DFT results

formula, symmetry, theory, binding energy per atom relative to free atoms [eV per atom]
cubic trivanadium silicide, -, r2SCAN+rVV10, 5.42
K2CuIn3Se6, C2/c, r2SCAN, 3.26